Simulation summary

crystal, system, method, remark, result
a shorted capacitor of polar (Pca21) Hf0.5Zr0.5O2 (001) on Ti-ended TiN(111) and under Ta-ended TaN(111), "8 cation planes thick, ordered alloy, rock-salt TiN and rock-salt TaN strained to fit the film, abrupt single-domain model, polarization counted from cubic fluorite, polarized away from the top interface, at the interface that the polarization points toward", r²SCAN+rVV10, not checked against measurements; an electrode reconstructed; the film became distorted at an interface; the film reconstructed here, "areal number density of film O to electrode Ti contacts 22.7 per nm²; d_min(O_film–Ti_electrode) 2.09 Å; average O–Ti contact length (O in the film, Ti in the electrode) 2.18 Å; areal number density of film Hf to electrode Ti contacts 12.6 per nm²; d_min(Hf_film–Ti_electrode) 2.87 Å; average Hf–Ti contact length (Hf in the film, Ti in the electrode) 3.27 Å"
zero-bias junction of w-ZnO(0001) with C-terminated TiC(111) on both sides, "8 cation planes thick, rock-salt TiC strained to fit the film, abrupt single-domain model, at the interface that the polarization points away from", r²SCAN+rVV10, not checked against measurements; the electrode is strained by up to 5.7%; an electrode reconstructed, "areal number density of film O to electrode Ti contacts 11.1 per nm²; d_min(O_film–Ti_electrode) 1.97 Å; average O–Ti contact length (O in the film, Ti in the electrode) 1.97 Å; areal number density of film Zn to electrode Ti contacts 33.3 per nm²; d_min(Zn_film–Ti_electrode) 3.25 Å; average Zn–Ti contact length (Zn in the film, Ti in the electrode) 3.27 Å"
ferroelectric Pca2_1 Hf₀.₅Zr₀.₅O₂(001) film sandwiched between Ti-terminated TiN(111) electrodes under short-circuit conditions, "8 cation planes thick, ordered alloy, rock-salt TiN strained to fit the film, abrupt single-domain model, polarization counted from cubic fluorite, with Al in place of the metal of the electrode's first plane at its top interface, polarized toward the top interface, at the interface that the polarization points away from", r²SCAN+rVV10, not checked against measurements; the film became distorted at an interface, "areal number density of film O to electrode Ti contacts 22.7 per nm²; d_min(O_film–Ti_electrode) 2.05 Å; average O–Ti contact length (O in the film, Ti in the electrode) 2.15 Å; areal number density of film Zr to electrode Ti contacts 13.9 per nm²; d_min(Zr_film–Ti_electrode) 2.89 Å; average Zr–Ti contact length (Zr in the film, Ti in the electrode) 3.46 Å"